Calculated properties

Crystal & Space group & Functional & Remark & Formation enthalpy [eV/atom] \\
\hline
monoclinic ZrRb$_{2}$Cl$_{4}$Br$_{2}$ & C2/m & optPBE-vdW & doubtful: it includes the strain energy of another functional's geometry & -2.14 \\